Simulation summary

Task: estimate the HISS+SOC result for BaAuNiSn2 (P4/nmm) (remark: doubtful).
Answer: density of electronic states g(E) within roughly 0.2 eV on either side of the Fermi level 0.329 states/eV per atom

Q: What does PBEsol give for the MnRh$_{2}$Al$_{3}$(101) surface (P4/mmm) (11.2 Å film)?
A: The density of electronic states g(E) within roughly 0.2 eV on either side of the Fermi level is 0.528 states/eV per atom, the spin polarization near E$_{F}$ is -41.78 % and the maximum atom-resolved spin moment is 2.780 μB.

Task: estimate the PBEsol result for a (110) thin film of Ti$_{3}$RhPt$_{2}$ (about 8 Å thick ({110} on the underlying tetragonal axes), with Ni for the outermost Pt).
Answer: density of electronic states g(E) within roughly 0.2 eV on either side of the Fermi level 1.393 states/eV per atom

Task: estimate the r²SCAN+SOC result for a sheet of Fe2Te (P-3m1) (2 layers).
Answer: density of electronic states g(E) within roughly 0.2 eV on either side of the Fermi level 0.609 states/eV per atom, maximum atom-resolved spin moment 2.754 μB and maximum on-site orbital magnetic moment (absolute value) 0.066 μB

Q: What does HSE06 give for HfTa$_{5}$Mo$_{4}$ (P4/mmm)?
A: The density of electronic states g(E) within roughly 0.2 eV on either side of the Fermi level is 0.757 states/eV per atom.

Task: estimate the r2SCAN result for the Co$_{3}$GaAl$_{2}$(110) surface (P4/mmm) (8.0 Å film).
Answer: density of electronic states g(E) within roughly 0.2 eV on either side of the Fermi level 0.636 states/eV per atom

Task: estimate the PBEsol+SOC result for a (110) thin film of Co$_{2}$Pt (about 7 Å thick ({100} on the underlying cubic axes)).
Answer: density of electronic states g(E) within roughly 0.2 eV on either side of the Fermi level 1.183 states/eV per atom, maximum atom-resolved spin moment 1.885 μB and maximum on-site orbital magnetic moment (absolute value) 0.115 μB

Q: What does HSE06 give for the Hf$_{2}$MoPtSi$_{2}$(010) surface (Pmc2$_{1}$) (15.4 Å film)?
A: The density of electronic states g(E) within roughly 0.2 eV on either side of the Fermi level is 0.524 states/eV per atom.

Task: estimate the SOGGA result for the CoPt$_{5}$(101) surface (P4/mmm) (10.6 Å film).
Answer: density of electronic states g(E) within roughly 0.2 eV on either side of the Fermi level 1.368 states/eV per atom, spin polarization near E$_{F}$ -11.44 % and maximum atom-resolved spin moment 2.064 μB

Task: estimate the HSE06 result for the (010) surface of WSi2C3 (Imm2) (14.3 Å film).
Answer: density of electronic states g(E) within roughly 0.2 eV on either side of the Fermi level 0.174 states/eV per atom

Task: estimate the HISS result for the PdAgSn$_{4}$(101) surface (P4/mmm) (7.6 Å film) (remark: doubtful).
Answer: density of electronic states g(E) within roughly 0.2 eV on either side of the Fermi level 0.304 states/eV per atom

Q: What does LDA give for the (10-10) surface of MgYAu2 (P63/mmc) (8.0 Å film) (remark: doubtful)?
A: The density of electronic states g(E) within roughly 0.2 eV on either side of the Fermi level is 0.651 states/eV per atom.

Task: estimate the r2SCAN result for a (010) thin film of Ta$_{3}$Al (about 10 Å thick (on the ordered crystal's own axes), with Si for the outermost Al).
Answer: density of electronic states g(E) within roughly 0.2 eV on either side of the Fermi level 0.742 states/eV per atom

Q: What does r²SCAN+rVV10 give for the LaRuCo$_{2}$(11$\bar{2}$0) surface (R3m) (6.2 Å film)?
A: The density of electronic states g(E) within roughly 0.2 eV on either side of the Fermi level is 0.654 states/eV per atom, the spin polarization near E$_{F}$ is -21.00 % and the maximum atom-resolved spin moment is 2.077 μB.

Q: What does HSEsol give for the V$_{2}$W(10$\bar{1}$0) surface (P$\bar{3}$m1) (3.7 Å film)?
A: The density of electronic states g(E) within roughly 0.2 eV on either side of the Fermi level is 0.716 states/eV per atom.

Q: What does HSE06 give for the (010) surface of FePt3Ni4 (Immm) (9.4 Å film)?
A: The density of electronic states g(E) within roughly 0.2 eV on either side of the Fermi level is 0.286 states/eV per atom and the maximum atom-resolved spin moment is 3.696 μB.

Task: estimate the LDA result for RhNiCu$_{4}$ (P4/mmm).
Answer: density of electronic states g(E) within roughly 0.2 eV on either side of the Fermi level 0.844 states/eV per atom, G$_{VRH}$ 75.27 GPa, Young's modulus E in the Hill approximation 203.2 GPa, elastic stiffness constant C$_{11}$ 326.2 GPa, elastic stiffness constant C$_{12}$ 156.7 GPa and elastic stiffness constant C$_{13}$ 204.5 GPa

Q: What does rMS-RPBEl give for a (001) thin film of indium monoselenide (about 9 Å thick, with Pb for the outermost In)?
A: The density of electronic states g(E) within roughly 0.2 eV on either side of the Fermi level is 0.243 states/eV per atom.

Q: What does LDA give for the CaNi$_{2}$Ga$_{2}$(100) surface (I4/mmm) (6.1 Å film)?
A: The density of electronic states g(E) within roughly 0.2 eV on either side of the Fermi level is 0.535 states/eV per atom.

Task: estimate the optB88-vdW result for the ZrTiGe(001) surface (I4/mmm) (7.4 Å film).
Answer: density of electronic states g(E) within roughly 0.2 eV on either side of the Fermi level 1.243 states/eV per atom

Task: estimate the r2SCAN result for a (100) thin film of HfTiC$_{2}$ (about 10 Å thick ({110} on the underlying cubic axes), with Mo for the outermost Ti).
Answer: density of electronic states g(E) within roughly 0.2 eV on either side of the Fermi level 0.396 states/eV per atom

Task: estimate the r²SCAN+rVV10 result for the (100) surface of Mn3Co4Ga (I4/mmm) (7.9 Å film).
Answer: density of electronic states g(E) within roughly 0.2 eV on either side of the Fermi level 0.717 states/eV per atom, spin polarization near E$_{F}$ -2.03 % and maximum atom-resolved spin moment 3.605 μB

Task: estimate the r²SCAN+D3(BJ) result for a nanosheet of Hf$_{2}$TiSe$_{2}$Te$_{4}$ (C2/m) (1 layer).
Answer: density of electronic states g(E) within roughly 0.2 eV on either side of the Fermi level 0.202 states/eV per atom

Q: What does HSEsol give for the Y$_{3}$AsS$_{2}$(100) surface (Immm) (3.9 Å film)?
A: The density of electronic states g(E) within roughly 0.2 eV on either side of the Fermi level is 0.623 states/eV per atom.

Task: estimate the HSE06 result for Ti2ZnAl (P4/mmm).
Answer: density of electronic states g(E) within roughly 0.2 eV on either side of the Fermi level 0.651 states/eV per atom and average electron speed at the Fermi level 3.965 10⁵ m/s

Task: estimate the BEEF-vdW result for the Cu$_{2}$In(001) surface (Cmcm) (8.5 Å film).
Answer: density of electronic states g(E) within roughly 0.2 eV on either side of the Fermi level 0.403 states/eV per atom

Task: estimate the HSE06 result for Co$_{2}$PtTe$_{6}$ (P$\bar{3}$1m).
Answer: density of electronic states g(E) within roughly 0.2 eV on either side of the Fermi level 0.326 states/eV per atom

Task: estimate the HISS result for the Nb$_{5}$Mn$_{4}$Ru(110) surface (P4/mmm) (8.6 Å film) (remark: doubtful: the cells may be in different spin or electronic states, so their differences needn't come from the stated change).
Answer: density of electronic states g(E) within roughly 0.2 eV on either side of the Fermi level 0.405 states/eV per atom

Q: What does optPBE-vdW give for the SrCuMnTe$_{3}$(010) surface (P2$_{1}$/m) (8.3 Å film)?
A: The density of electronic states g(E) within roughly 0.2 eV on either side of the Fermi level is 0.322 states/eV per atom, the spin polarization near E$_{F}$ is 99.00 % and the maximum atom-resolved spin moment is 3.826 μB.

Task: estimate the LDA result for the LaRh$_{2}$SbAs(100) surface (P4/nmm) (8.8 Å film).
Answer: density of electronic states g(E) within roughly 0.2 eV on either side of the Fermi level 0.612 states/eV per atom

Q: What does PBEsol give for Mn$_{4}$Fe$_{2}$PtNi$_{3}$ (P4mm)?
A: The density of electronic states g(E) within roughly 0.2 eV on either side of the Fermi level is 1.145 states/eV per atom, the spin polarization near E$_{F}$ is 43.97 %, the G$_{VRH}$ is 61.45 GPa, the Young's modulus E in the Hill approximation is 168.0 GPa, the elastic stiffness constant C$_{11}$ is 237.6 GPa and the elastic stiffness constant C$_{12}$ is 216.1 GPa.

Task: estimate the r2SCAN result for the Pd$_{6}$Ge$_{2}$As(10$\bar{1}$0) surface (P$\bar{6}$2m) (5.9 Å film).
Answer: density of electronic states g(E) within roughly 0.2 eV on either side of the Fermi level 0.433 states/eV per atom